Calculated properties

r2SCAN predicts that amorphous As$_{0.43}$Se$_{0.57}$ (remark: a learned potential made the glass) has a static dielectric constant of 12.4.
r2SCAN predicts that amorphous Fe72Co18B10 (remark: a learned potential made the glass) has a material density of 7.687 g/cm³, a mean coordination number ⟨r⟩ of 12.4, an average bond length of 2.528 Å and a ΔE$_{form}$ of 0.0683 eV atom⁻¹.
r2SCAN with HSE06's shift gives amorphous Te-Si (20 at.% Si, balance Te) (remark: a learned potential made the glass) an optical constant n at 1550 nm of 3.607.
r2SCAN gives amorphous Ti$_{0.87}$Pb$_{0.13}$O$_{1.87}$ (remark: a learned potential made the glass) a static dielectric constant of 28.9.
r2SCAN gives amorphous Ge$_{0.26}$Te$_{0.5}$Se$_{0.24}$ (remark: a learned potential made the glass) a static dielectric constant of 18.8.
r2SCAN gives amorphous Si$_{0.88}$Zr$_{0.12}$O$_{x}$ (remark: a learned potential made the glass) a static dielectric constant of 4.52.
HSE06 predicts that amorphous Ge$_{0.18}$Si$_{0.1}$As$_{0.27}$Te$_{0.369}$Se$_{0.081}$ (remark: a learned potential made the glass) has a calculated E$_{gap}$ (excl. tail states) of 1.55 eV.
r2SCAN+rVV10 predicts that amorphous Ta$_{0.5}$Ti$_{0.3}$Pb$_{0.2}$O$_{2.05}$ (remark: a learned potential made the glass) has a material density of 7.019 g/cm³, a Young's modulus of elasticity of 83.6 GPa, an average coordination number of the cations of 5.87, an average bond length of 2.102 Å and a ΔE$_{form}$ of -2.90 eV atom⁻¹.
r2SCAN with HSE06's shift predicts that amorphous Ga54Ge26W20 oxide (remark: a learned potential made the glass) has a calculated optical band gap (Tauc) of 4.33 eV and an optical constant n at 633 nm of 1.794.
r2SCAN with HSE06's shift gives amorphous Ge11Se60S29 (remark: a learned potential made the glass; this method failed a lab check: Tauc gap, between like materials) a calculated optical band gap (Tauc) of 1.77 eV.
r2SCAN with HSE06's shift predicts that amorphous Sb$_{0.4}$Te$_{0.05}$Se$_{0.55}$ (remark: a learned potential made the glass) has an optical constant n at 1550 nm of 3.396.
r2SCAN with HSE06's shift predicts that amorphous B$_{0.44}$Si$_{0.39}$Ge$_{0.17}$O$_{1.78}$ (remark: a learned potential made the glass) has a calculated optical band gap (Tauc) of 6.90 eV and an optical constant n at 633 nm of 1.479.
r2SCAN with HSE06's shift predicts that amorphous Si$_{0.5}$B$_{0.25}$K$_{0.25}$O$_{1.5}$ (remark: a learned potential made the glass) has a calculated optical band gap (Tauc) of 6.72 eV and an optical constant n at 633 nm of 1.478.
r2SCAN gives amorphous Ge$_{0.16}$As$_{0.05}$Se$_{0.16}$S$_{0.63}$ (remark: a learned potential made the glass) a static dielectric constant of 5.95.
r2SCAN+rVV10 predicts that amorphous B$_{0.7}$Si$_{0.3}$O$_{1.65}$ (remark: a learned potential made the glass) has a material density of 1.956 g/cm³, a Young's modulus of elasticity of 32.4 GPa, an average coordination number of the cations of 3.30, an average bond length of 1.458 Å and a ΔE$_{form}$ of -2.66 eV atom⁻¹.
r2SCAN with HSE06's shift predicts that amorphous In$_{0.59}$Si$_{0.28}$Ga$_{0.13}$O$_{1.64}$ (remark: a learned potential made the glass) has an optical constant n at 633 nm of 1.886.
HSE06 predicts that amorphous Ge29As16Ga15S40 (remark: a learned potential made the glass) has a calculated E$_{gap}$ (excl. tail states) of 1.98 eV.
r2SCAN gives amorphous Cu36Zr33B31 (remark: a learned potential made the glass) a material density of 6.895 g/cm³, a mean coordination number ⟨r⟩ of 11.0, an average bond length of 2.638 Å and a ΔE$_{form}$ of -0.245 eV atom⁻¹.
a learned potential predicts that amorphous Ge$_{0.115}$Si$_{0.2}$As$_{0.24}$Se$_{0.445}$ has a mass density ρ$_{m}$ of 3.777 g/cm³, a number of atoms per unit volume of 33.90 atoms/nm³ and an average coordination of 2.862.
r2SCAN gives amorphous Fe$_{0.38}$Co$_{0.27}$Ta$_{0.07}$B$_{0.28}$ (remark: a learned potential made the glass) a material density of 8.684 g/cm³, a mean coordination number ⟨r⟩ of 12.0, an average bond length of 2.430 Å and a ΔE$_{form}$ of -0.0504 eV atom⁻¹.
r2SCAN with HSE06's shift gives amorphous Se-Ge (10 at.% Ge, balance Se) (remark: a learned potential made the glass) an optical constant n at 1550 nm of 2.584.
r2SCAN with HSE06's shift predicts that amorphous Ge$_{0.14}$Se$_{0.86}$ (remark: a learned potential made the glass) has an optical constant n at 1550 nm of 2.527.
r2SCAN with HSE06's shift gives amorphous Sb-Te-As-Sn (30 at.% Te, 20 at.% As and 10 at.% Sn, balance Sb) (remark: a learned potential made the glass) an optical constant n at 1550 nm of 5.727.
r2SCAN+rVV10 gives amorphous silicon yttrium aluminum boron oxynitride (Y/(Si+Y+Al+B) = 0.26, Al/(Si+Y+Al+B) = 0.24, B/(Si+Y+Al+B) = 0.07, N/(N+O) = 0.2) (remark: a learned potential made the glass) a material density of 3.436 g/cm³, a Young's modulus of elasticity of 112 GPa, an average coordination number of the cations of 4.66, an average bond length of 1.932 Å and a ΔE$_{form}$ of -2.83 eV atom⁻¹.
r2SCAN+rVV10 gives amorphous La$_{0.75}$Zr$_{0.2}$Hf$_{0.05}$O$_{1.63}$ (remark: a learned potential made the glass) a material density of 6.317 g/cm³, a Young's modulus of elasticity of 95.8 GPa, an average coordination number of the cations of 6.58, an average bond length of 2.387 Å and a ΔE$_{form}$ of -3.72 eV atom⁻¹.
r2SCAN+rVV10 predicts that amorphous Zn$_{0.44}$Ga$_{0.27}$W$_{0.2}$Si$_{0.09}$O$_{1.62}$ (remark: a learned potential made the glass) has a material density of 5.525 g/cm³, a Young's modulus of elasticity of 73.6 GPa, an average coordination number of the cations of 4.46, an average bond length of 1.890 Å and a ΔE$_{form}$ of -2.04 eV atom⁻¹.
r2SCAN+rVV10 predicts that amorphous Ge$_{0.16}$As$_{0.05}$Te$_{0.4}$Se$_{0.39}$ (remark: a learned potential made the glass) has a material density of 4.867 g/cm³, a Young's modulus of elasticity of 17.1 GPa, a mean coordination number ⟨r⟩ of 2.42, an average bond length of 2.537 Å and a ΔE$_{form}$ of -0.0357 eV atom⁻¹.
a learned potential gives amorphous As29S56.8Te14.2 a mass density ρ$_{m}$ of 3.415 g/cm³, a number of atoms per unit volume of 35.42 atoms/nm³ and an average coordination of 2.313.
r2SCAN gives amorphous Mg$_{0.45}$Al$_{0.405}$Y$_{0.08}$Si$_{0.065}$O$_{1.31}$ (remark: a learned potential made the glass) an energy of formation per atom of -3.043 eV atom⁻¹.
r2SCAN+rVV10 gives amorphous Si$_{0.8}$Al$_{0.2}$O$_{1.9}$ (remark: a learned potential made the glass) a material density of 2.306 g/cm³, a Young's modulus of elasticity of 72.5 GPa, an average coordination number of the cations of 4.06, an average bond length of 1.650 Å and a ΔE$_{form}$ of -3.00 eV atom⁻¹.
r2SCAN with HSE06's shift predicts that amorphous Ta52Bi30Ti18 oxide (remark: a learned potential made the glass) has a calculated optical band gap (Tauc) of 4.14 eV and an optical constant n at 633 nm of 2.219.
r2SCAN+rVV10 predicts that amorphous Ta$_{0.5}$Bi$_{0.35}$Te$_{0.15}$O$_{2.07}$ (remark: a learned potential made the glass) has a material density of 7.581 g/cm³, a Young's modulus of elasticity of 64.3 GPa, an average coordination number of the cations of 5.37, an average bond length of 2.094 Å and a ΔE$_{form}$ of -2.28 eV atom⁻¹.